First-principles data

We ran PBEsol on interstitial N in a heterostructure of monoclinic HfO$_2$(001) between TiN(111) electrodes (1.4 Å from the terminating plane of the electrode at interface 1, density per area 6.3×10¹³ cm⁻²) (remark: one site in one model; not checked against measurements) and found that its defect formation energy for electrons exchanged with the electrode Fermi level, with respect to N$_2$ molecules is -3.08 eV.
We ran PBEsol on O_N in the TaN(001)/a-HfO$_2$/TaN(001) stack with 4.8 excess O per nm² (interface 1, 0.9 Å from the electrode's outermost plane, site bonded to 1 Hf and 5 Ta, 8.0×10¹³ /cm²) (remark: one site in one model; not checked against measurements) and found that its defect formation energy at the electrode Fermi level, referenced to O$_2$ and N$_2$ molecules is -1.32 eV.
We ran PBEsol on Si substituting for Hf in a stack of amorphous HfO$_2$ sandwiched between Ti$_3$AlC(001) electrodes (3.2 Å from the electrode's outer plane at interface 1, in the amorphous HfO2, at a site bonded to 1 Al + 5 O, 7.2×10¹³ per cm²) (remark: one site in one model; not checked against measurements) and found that its ΔE$_f$ at E$_F$ = E$_F$(electrode), w.r.t. Si and hcp-Hf is 3.30 eV.
We ran PBEsol on the O vacancy in Pt(111)/m-HfO$_2$(010)/Pt(111) (interface 2, 2.1 Å from the electrode's outermost plane, site bonded to 3 Hf and 1 Pt, 9.4×10¹³ /cm²) (remark: one site in one model; not checked against measurements) and found that its defect formation energy for electrons exchanged with the electrode Fermi level, with respect to O$_2$ molecules is 2.74 eV, its scavenging energy for moving this site's O to an interstitial site inside the electrode (negative = favourable) is 3.83 eV and its energy cost of taking O from this site to the nearer interface (negative = energy gain) is 0.01 eV.
When oxygen vacancy in Mo(110)/amorphous Al$_2$O$_3$/Mo(110) capacitor stack (interface 2, 2.5 Å from the electrode's outermost plane, site bonded to 2 Al and 1 Mo, 8.9×10¹³ /cm²) is calculated with PBEsol (remark: one site in one model; not checked against measurements), the defect formation energy for electrons exchanged with the electrode Fermi level, with respect to O$_2$ molecules is 5.32 eV, the scavenging energy for moving this site's O to an interstitial site inside the electrode (negative = favourable) is 4.52 eV and the energy cost of taking O from this site to the nearer interface (negative = energy gain) is 1.50 eV.
We ran LAK on lanthanum on zirconium's site in a stack of monoclinic ZrO$_2$(010) sandwiched between TiN(001) electrodes (in m-ZrO$_2$, 10.7 Å from the outermost atomic plane of the electrode at interface 2, coordinated by 7 O, 9.2×10¹³ cm⁻²) (remark: one site in one model; includes a wider rearrangement of the stack; not checked against measurements) and found that its energy of formation with respect to double hexagonal close-packed lanthanum and hexagonal close-packed zirconium, with the Fermi level set by the electrode is 0.48 eV.
We ran PBEsol on the Al-for-Hf substitution in a metal-insulator-metal structure of monoclinic HfO$_2$(010) with Mo(110) contacts and 5.6 nm⁻² of excess O (in m-HfO$_2$, 3.3 Å from the outermost atomic plane of the electrode at interface 1, coordinated by 7 O, 9.4×10¹³ cm⁻²) (remark: one site in one model; includes another atom's leaving its site; not checked against measurements) and found that its formation energy at the electrode's Fermi level, against fcc Al and hcp Hf is 2.03 eV.
When Cl on O's site in a stack of amorphous HfO$_2$ between W(110) electrodes with 6.2 more O per nm² (interface 1, 1.6 Å from the electrode's outermost plane, site bonded to 1 Hf and 2 W, 8.8×10¹³ /cm²) is calculated with r²SCAN (remark: one site in one model; includes a wider rearrangement of the stack; not checked against measurements), the defect formation energy at the electrode Fermi level, referenced to Cl$_2$ and O$_2$ molecules is 4.74 eV.
When an N vacancy in a TiN(001)–a-Al$_2$O$_3$–TiN(001) sandwich containing 5.2 surplus O atoms per nm² (located in the electrode at a distance of 4.3 Å from interface #1, CN = 6 (Ti), areal concentration 8.6×10¹³ cm⁻²) is calculated with r²SCAN (remark: one site in one model; not checked against measurements), the defect formation energy for electrons exchanged with the electrode Fermi level, with respect to N$_2$ molecules is 3.25 eV.
When an orthorhombic Hf$_{0.5}$Zr$_{0.5}$O$_2$ MIM capacitor with (111)-oriented TiN electrodes, 5.6 added O atoms per nm² and one Hf replaced by La (interface 1, 2.8 Å from the electrode's outermost plane, site with 7 O neighbours, 6.3×10¹³ per cm²) is calculated with HSE06 (remark: one site in one model; run without spin; a hybrid's energy for a metal is a doubtful reference; not checked against measurements), the energy of formation with respect to double hexagonal close-packed lanthanum and hexagonal close-packed hafnium, with the Fermi level set by the electrode is -0.76 eV.
We ran LAK on the O site occupied by H in a stack of amorphous SiO$_2$ between two TiN(001) contacts with an extra 1.7 O per nm² (interface 1, 2.0 Å from the electrode's outermost plane, site bonded to 2 Si and 1 Ti, 8.6×10¹³ /cm²) (remark: one site in one model; not checked against measurements) and found that its defect formation energy at the electrode Fermi level, referenced to H$_2$ and O$_2$ molecules is 5.06 eV.
When La on Zr's site in a stack of orthorhombic Hf0.5Zr0.5O2 between W(001) electrodes (8.1 Å from the electrode's outer plane at interface 2, in the orthorhombic Hf0.5Zr0.5O2, at a site bonded to 7 O, 7.5×10¹³ per cm²) is calculated with LAK (remark: one site in one model; not checked against measurements), the energy of formation with respect to double hexagonal close-packed lanthanum and hexagonal close-packed zirconium, with the Fermi level set by the electrode is 0.55 eV.